Computed values

Compound & System & Method & Remark & BDE(0 K) [eV] \\
\hline
the gas-phase dissociation SH(NMe2) → S(NMe2) + H & - & PBE0-D3(BJ)//ωB97X-D3(BJ) & not checked against measurements & 2.78 \\
reaction C2H3Cl(g) → CHClCH(g) + H(g) & parent molecule: chloroethylene & ωB97M-V//ωB97X-D3(BJ) & not checked against measurements & 4.78 \\